DFT results

Compound	Space group	System	Functional	Remark	Classical hole-capture energy barrier from the crossing of the configuration-coordinate curves, initial charge 0 [eV]	Nonradiative hole capture barrier in the Marcus approximation, charge state 0 before capture [eV]
monoclinic zirconium oxide	P21/c	Ga_Zr defect, overall spin moment 2 μB when the defect charge is +1, 1 μB when it is 0, metastable arrangement when it is 0	DD-r2SCAN	the same atoms are lower as another defect; the host also self-traps holes; from an extrapolated curve; such barriers missed their lab check, and real ones can be far lower	0.02	0.02